| Crystal | Space group | Case | Theory | Result |
|---|---|---|---|---|
| BeCoNb | Imma, No. 74 | - | DFT (PBEsol) | ΔHf -0.25 eV/atom |
| O₄₀S₈Sn₇Ti | P1̄, No. 2 | - | r2SCANh | calculated electronic band gap Eg with SOC included 4.42 eV; calculated density 4.05 g/cm^3; decomposition energy ΔEd (compound minus competing phases) 24 meV atom⁻¹ |
| Cu2CdSnTeSe3 | Cm | - | r2SCAN meta-GGA | volume 25.9 Å³/atom |
| Be₂MgP₂ | P3̄m1, No. 164 | - | HSE06 hybrid DFT | calculated direct band gap 3.51 eV |
| Au₃Bi₂Sn | Cmcm, No. 63 | - | r2SCAN+rVV10 | rigidity modulus 20 GPa; Young's modulus E 57 GPa |
| Co₁₀Ga₃La | Fmm2, No. 42 | - | r2SCAN meta-GGA | highest magnetic moment on any atom 1.98 Bohr magnetons; μ_0M_s 0.96 T; absolute DOS spin polarization at EF 44 %; energy gain of the FM state over the most stable alternative spin configuration 22 meV per magnetic atom |
| BaO₃W | Pm3̄m, No. 221 | - | r2SCAN+rVV10 | calculated density 9.29 g/cm^3; energy of cohesion 6.49 eV/atom; density of states at the Fermi level 0.264 per eV per atom |
| GdTh₅(100) | Cmmm, No. 65 | - | r2SCAN meta-GGA | WF 3.35 eV |
| Bi₂In₃O₈ | C2/m, No. 12 | - | r2SCAN meta-GGA | ΔHf -1.47 eV/atom |
| Cd₂In₂S₅ | R3m, No. 160 | start: r²SCAN | G0W0@r2SCAN | smallest direct quasiparticle gap from G0W0 on top of r2SCAN 1.44 eV; energy difference between the lowest direct and fundamental quasiparticle gaps (G₀W₀, r²SCAN starting point) 0.00 eV |
| BePr₂Sb₄ | P4̄m2, No. 115 | - | r2SCAN meta-GGA | volume 26.8 Å³/atom |
| AsCdInS(112̄0) | R3m, No. 160 | - | r2SCAN+rVV10 | electron affinity Eea calculated with a semilocal XC functional 4.76 eV; ionisation energy I at the semilocal level 5.29 eV |